Computed values

amorphous In₃GaZn₂O₈ capped with amorphous Al₂O₃, Ga atom (bonded to 4 O at 1.80 to 1.91 Å; 2.5 Å from the defect's centre; 0.5 Å into the amorphous In3GaZn2O8 from the interface) at an O vacancy with added F (charge +1; 1.8 Å into the amorphous Al2O3 from the interface) in a stack | r2SCAN ΔSCF on HSE06 geometries (remark: atoms' shifts narrowly missed their lab check; one small model of the interface; includes a wider rearrangement of the stack) | core-level Ga 2p binding-energy shift (relative to the same atom without the defect) 0.31 eV
wurtzite gallium mononitride, Zn_Ga-S_N, charge 0, atom: Ga with 3 N at 1.92 Å and 1 S at 2.23 Å, 2.2 Å from the defect | PBEsol ΔSCF on r2SCAN geometries (remark: such values missed their lab check, which had only other elements) | core-level Ga 2p binding-energy shift (relative to the perfect crystal) 0.30 eV
amorphous InGaO_x (In/Ga = 2/1), Ga atom (neighbours O at 1.86, 1.88, 1.91, 1.96 and 2.04 Å; nearest metal In at 2.99 Å; 1.99 Å from the defect) at an O vacancy (charge +2; the missing O was bonded to 2 In and 1 Ga; nearest metals Ga at 2.0 Å, In at 2.0 Å, In at 2.5 Å, In at 3.4 Å and In at 3.4 Å) | HSE06 ΔSCF on r2SCAN geometries (remark: not checked against measurements; a learned potential made the glass; without the cell's charged background, about 0.2 eV higher per unit of positive charge) | core-level Ga 2p binding-energy shift (relative to its element's mean in the defect-free film) 0.01 eV
amorphous oxide with a metal composition of In:Ga:Zn = 2:1:1, Ga atom (with a share of the trapped electrons; neighbours O at 1.88, 2.01, 2.02 and 2.04 Å; nearest metal Ga at 2.64 Å; 1.94 Å from the defect) at an O vacancy with one H 2.1 Å away (charge -1; as H on metal; the missing O was bonded to 2 Ga and 1 Zn; the metals nearest to the vacant site are Ga at 1.6 Å, Zn at 1.9 Å, Ga at 1.9 Å, Ga at 2.7 Å and Zn at 3.4 Å) | r2SCAN ΔSCF (remark: not checked against measurements; a learned potential made the glass; it may ionize in a larger cell; metals trap two of the electrons, and in HSE06 such forms are almost never as stable as charge +1; without the cell's charged background, about 0.2 eV higher per unit of positive charge) | core-level Ga 2p binding-energy shift (relative to its element's mean in the defect-free film) -0.25 eV
amorphous GaZnO_x (Ga/Zn = 5/1), Ga atom (neighbours O at 1.88, 1.90, 1.94, 1.96 and 2.05 Å; nearest metal Ga at 2.92 Å), undefected host, quenched structure no. 7 | HSE06 ΔSCF on r2SCAN geometries (remark: not checked against measurements; a learned potential made the glass) | core-level Ga 2p binding-energy shift (relative to its element's mean in the defect-free film) 0.06 eV
amorphous In-Ga-Zn oxide (In:Ga:Zn = 2:3:1), Ga atom (neighbours O at 1.81, 1.84, 1.87 and 1.89 Å; nearest metal Ga at 2.92 Å; 2.33 Å from the defect) at an O vacancy (charge +2; the missing O was bonded to 1 In, 2 Ga and 1 Zn; nearest metals Zn at 2.2 Å, Ga at 2.3 Å, Ga at 2.3 Å, In at 2.5 Å and Ga at 3.3 Å) | LAK ΔSCF on r2SCAN geometries (remark: not checked against measurements; a learned potential made the glass; includes a lasting rearrangement of the glass; without the cell's charged background, about 0.2 eV higher per unit of positive charge) | core-level Ga 2p binding-energy shift (relative to its element's mean in the defect-free film) 0.82 eV
Al₂O₃ on (0001) GaN, Ga atom (bonded to 4 N at 1.91 to 2.05 Å; 3.2 Å from the defect's centre; 4.3 Å into the GaN from the interface at the N face (000-1) of GaN) at a Ga vacancy (charge +3; 4.2 Å into the GaN from the interface at the N face (000-1) of GaN) in a stack | HSE06 ΔSCF (remark: atoms' shifts narrowly missed their lab check; one small model of the interface; the glass has partly ordered; atoms move off their sites; not converged with the cell's size) | core-level Ga 2p binding-energy shift (relative to the mean line inside the GaN without the defect) 0.87 eV
amorphous GaZnO_x (Ga/Zn = 1/5), Ga atom (neighbours O at 1.76, 1.78 and 1.80 Å; nearest metal Zn at 3.00 Å; 2.09 Å from the defect) at an O vacancy (charge +2; the missing O was bonded to 2 Ga and 1 Zn; nearest metals Ga at 2.1 Å, Zn at 2.6 Å, Zn at 3.0 Å, Ga at 3.3 Å and Zn at 3.4 Å) | LAK ΔSCF on r2SCAN geometries (remark: not checked against measurements; a learned potential made the glass; without the cell's charged background, about 0.2 eV higher per unit of positive charge) | core-level Ga 2p binding-energy shift (relative to its element's mean in the defect-free film) 1.12 eV
amorphous In-Ga-Zn oxide (In:Ga:Zn = 2:1:3), Ga atom (neighbours O at 1.81, 1.88, 2.14 and 2.14 Å; H at 1.65 Å; nearest metal Zn at 2.94 Å; 1.65 Å from the defect) at an O vacancy holding one H (charge +1; as H on metal; the missing O was bonded to 2 In, 1 Ga and 1 Zn; nearest metals Ga at 1.7 Å, In at 2.2 Å, In at 2.5 Å, Zn at 2.5 Å and Ga at 3.2 Å) | LAK ΔSCF on r2SCAN geometries (remark: not checked against measurements; a learned potential made the glass; without the cell's charged background, about 0.2 eV higher per unit of positive charge) | core-level Ga 2p binding-energy shift (relative to its element's mean in the defect-free film) 0.25 eV
amorphous GaZnO_x (Ga/Zn = 2/1), Ga atom (neighbours O at 1.90, 1.91, 1.94, 1.94 and 1.94 Å; nearest metal Ga at 2.88 Å; 2.41 Å from the defect) at interstitial H (charge +1; as a hydroxyl; nearest metals Zn at 2.3 Å, Ga at 2.4 Å, Ga at 2.9 Å, Zn at 3.0 Å and Ga at 3.1 Å) | HSE06 ΔSCF on r2SCAN geometries (remark: not checked against measurements; a learned potential made the glass; includes a lasting rearrangement of the glass; without the cell's charged background, about 0.2 eV higher per unit of positive charge) | core-level Ga 2p binding-energy shift (relative to its element's mean in the defect-free film) 0.11 eV
amorphous oxide with a metal composition of In:Ga:Zn = 4:1:1, Ga atom (with a share of the trapped electrons; neighbours O at 1.85, 1.86 and 1.94 Å; nearest metal In at 2.70 Å; 1.84 Å from the defect) at an O vacancy holding one H (charge -1; as H on metal; the missing O was bonded to 2 In, 1 Ga and 1 Zn; nearest metals In at 1.7 Å, Ga at 1.8 Å, Zn at 2.3 Å, In at 2.5 Å and Zn at 3.8 Å) | HSE06 ΔSCF on r2SCAN geometries (remark: not checked against measurements; a learned potential made the glass; metals trap two of the electrons, and in HSE06 such forms are almost never as stable as charge +1; without the cell's charged background, about 0.2 eV higher per unit of positive charge) | core-level Ga 2p binding-energy shift (relative to its element's mean in the defect-free film) -0.30 eV
amorphous In-Ga-Zn oxide (In:Ga:Zn = 3:2:1), Ga atom (with a share of the trapped electrons; neighbours O at 1.90 and 1.90 Å; nearest metal Zn at 2.55 Å; 2.42 Å from the defect) at an O vacancy holding one H (charge -1; as H on metal; the missing O was bonded to 2 In and 1 Ga; nearest metals In at 1.9 Å, In at 2.1 Å, Ga at 2.4 Å, Ga at 3.3 Å and Ga at 3.4 Å) | HSE06 ΔSCF on r2SCAN geometries (remark: not checked against measurements; a learned potential made the glass; it may ionize in a larger cell; metals trap two of the electrons, and in HSE06 such forms are almost never as stable as charge +1; without the cell's charged background, about 0.2 eV higher per unit of positive charge) | core-level Ga 2p binding-energy shift (relative to its element's mean in the defect-free film) -0.44 eV
amorphous oxide with a metal composition of In:Ga:Zn = 1:2:1, Ga atom (neighbours O at 1.87, 1.90 and 1.92 Å; H at 1.57 Å; nearest metal Zn at 3.00 Å; 1.57 Å from the defect) at an O vacancy holding one H (charge +1; as H on metal; the missing O was bonded to 2 Ga and 1 Zn; nearest metals Ga at 1.6 Å, Zn at 2.6 Å, Ga at 2.7 Å, Ga at 2.9 Å and Ga at 3.1 Å) | r2SCAN ΔSCF (remark: not checked against measurements; a learned potential made the glass; without the cell's charged background, about 0.2 eV higher per unit of positive charge) | core-level Ga 2p binding-energy shift (relative to its element's mean in the defect-free film) 0.32 eV
amorphous InGa₃Zn₂O₈ capped with amorphous HfO₂, Ga atom (bonded to 4 O at 1.84 to 1.90 Å; 2.0 Å from the defect's centre; 1.8 Å into the amorphous InGa3Zn2O8 from the interface) at C on O's site with added H (charge +7; 2.9 Å into the amorphous InGa3Zn2O8 from the interface) in a stack | HSE06 ΔSCF (remark: atoms' shifts narrowly missed their lab check; one small model of the interface; includes a wider rearrangement of the stack; an unsure alignment; atoms move off their sites) | core-level Ga 2p binding-energy shift (relative to the mean line inside the amorphous InGa3Zn2O8 without the defect) 1.44 eV
amorphous InGaO_x (In/Ga = 1/2), Ga atom (neighbours O at 1.86, 1.91, 2.10 and 2.22 Å; H at 1.55 Å; nearest metal Ga at 2.90 Å; 1.55 Å from the defect) at an O vacancy holding two H (charge +2; as one H on metal and a hydroxyl; the missing O was bonded to 2 In and 1 Ga; nearest metals Ga at 1.9 Å, In at 2.7 Å, Ga at 3.0 Å, Ga at 3.2 Å and In at 3.4 Å) | LAK ΔSCF on r2SCAN geometries (remark: not checked against measurements; a learned potential made the glass; without the cell's charged background, about 0.2 eV higher per unit of positive charge) | core-level Ga 2p binding-energy shift (relative to its element's mean in the defect-free film) 0.22 eV
amorphous oxide with a metal composition of In:Ga:Zn = 1:4:1, Ga atom (neighbours O at 1.82, 1.82, 1.88 and 1.91 Å; nearest metal Ga at 2.83 Å; 2.61 Å from the defect) at interstitial H (charge +1; as a hydroxyl; nearest metals Zn at 2.4 Å, Ga at 2.6 Å, In at 2.7 Å, Ga at 2.9 Å and Ga at 3.3 Å) | LAK ΔSCF on r2SCAN geometries (remark: not checked against measurements; a learned potential made the glass; without the cell's charged background, about 0.2 eV higher per unit of positive charge) | core-level Ga 2p binding-energy shift (relative to its element's mean in the defect-free film) 0.31 eV